According to HSE06@PBE, the ε-Lu$_{2}$S$_{3}$ (0001) surface (film thickness 9.0 Å) has an electron affinity of 4.2 eV.

At the PBEsol level, Ti substituting for Zr (next to 12 Al, 1 Ca and 3 Zr) in SrCaZr2Al8 (R3m) (1 in 8) shows a substitution energy of 0.8 eV.

According to PBE, an atomically thin sheet of InGa$_{3}$S$_{4}$ has a mean distance to the nearest neighbour of 2.392 Å, a height between the outermost atoms of 4.925 Å, a lattice constant a of 3.703 Å, a lattice constant b of 6.428 Å, a mean distance from Ga to its 4 nearest neighbours of 2.425 Å and a mean distance from In to its 4 nearest neighbours of 2.542 Å.

According to r2SCAN, the Mg$_{3}$ZnIn$_{2}$ (010) surface (P$\bar{6}$2m) (film thickness 19.9 Å) has a surface energy of 0.6 J/m2.

At the PBE+D3(BJ) level, Bi$_{4}$SeS$_{4}$Te (Cm) shows a density of 7.109 g/cm³, a mean distance to the nearest neighbour of 2.813 Å, a lattice constant a of 19.03 Å, a lattice constant b of 4.097 Å, a lattice constant c of 7.072 Å and a β of the conventional cell of 97.19 °.

At the PBE level, TiO2 (P42/nmc) shows a lattice constant a of 3.394 Å, a lattice constant c of 5.314 Å, a density of 4.333 g/cm³, a mean distance to the nearest neighbour of 1.895 Å and a mean distance from Ti to its 4 nearest neighbours of 1.895 Å. Experimentally, TiO2 (phase not stated) has a density of 4.26 g/cm³.

At the r2SCAN+D4 level, In4Ga2P3As3 (Cm) shows a calculated widest gap near the Fermi level of 0.635 eV and a calculated gap between filled and empty levels of 0.635 eV.

According to LDA, a neutral Se-on-S antisite in a sheet of TiSSe (36-atom cell) has a work function of 5.7 eV.

According to r2SCAN, As substituting for S (site 1 of 3) in SnGeS3Se (P1) (1 in 18) has a substitution energy of 1.4 eV.

At the LDA level, CoNiSi$_{4}$ (Imma) shows a density of states within about 0.4 eV of the Fermi level of 0.210 states/eV per atom.

At the WC level, FeCo$_{2}$Ni (P4/mmm) shows a density of states within about 0.2 eV of the Fermi level of 1.142 states/eV per atom, a mean Fermi velocity of 2.844 10⁵ m/s, a spin polarisation near the Fermi level of -62.26 % and a largest spin moment on one atom of 2.390 μB.

According to PBEsol, the point defect O$_\text{N}$ (site 2 of 4) in In$_{3}$GaN$_{4}$ (P3m1) (substitution level 1/16) has a lattice constant a of 3.449 Å, a lattice constant c of 11.29 Å, a mean distance from the doped site to its 4 nearest neighbours of 2.143 Å and a change in volume per atom of 0.482 %.

According to PBE+D3(BJ), an atomically thin sheet of GaScO$_{3}$ (P3m1) (4 layers thick) has a mean distance to the nearest neighbour of 1.917 Å, a height between the outermost atoms of 25.03 Å and a mean spacing of the layers of 6.841 Å.

According to PBEsol, Ge substituting for Si (next to 3 Si and 1 Sn) in SnSi3 (R3m) (1 in 21) has a lattice constant a of 4.040 Å, a lattice constant c of 19.88 Å, a mean distance from the doped site to its 4 nearest neighbours of 2.516 Å and a change in volume per atom of 0.423 %.

According to PBE, an atomically thin sheet of SnBiSbTe$_{4}$ (R3m) (2 layers thick) (remark: doubtful) has an electron affinity of 4.3 eV.

At the BLYP level, N substituting for C in NbC (I4/mmm) (under +1.6% of biaxial strain in the (001) plane, 1 in 16) shows a density of states within about 0.4 eV of the Fermi level of 0.385 states/eV per atom.

According to PBEsol, the FeCo$_{5}$ (11$\bar{2}$0) surface (P$\bar{6}$m2) (film thickness 4.9 Å) has a net magnetic moment of 1.9 μB/atom.

According to HSE06@PBE, Cs$_{3}$P$_{2}$Br$_{7}$Cl$_{2}$ (Cm) has a calculated band gap of 2.5 eV.

According to LDA, Ge5C7 (Cm) has a density of states within about 0.4 eV of the Fermi level of 0.179 states/eV per atom.

According to PBE, the neutral point defect V$_\text{N}$ (site 2 of 4) in alpha-Ge$_{3}$N$_{4}$ (in the nitrogen-rich limit, using a cell of 28 atoms) has a formation energy of 2.5 eV.

At the PET-OMat-S (machine-learned potential) level, Mn$_{3}$Sn (P6$_{3}$/mmc) shows a formation energy of 0.1 eV/atom.

At the PBE+D3(BJ) level, an atomically thin sheet of HfZrSn$_{2}$S$_{8}$ (Pm) (thickness 1 layer) shows an electron affinity of 5.3 eV.

At the PBEsol level, BaFe$_{2}$S$_{4}$ (P6$_{3}$) shows a calculated widest gap near the Fermi level of 0.392 eV and a calculated gap between filled and empty levels of 0.392 eV.

According to r2SCAN, a neutral Cr-on-Ti antisite (site 1 of 2) in Ti4VCrC4 (C2/m) (30-atom cell) has a density of states within about 0.4 eV of the Fermi level of 0.513 states/eV per atom.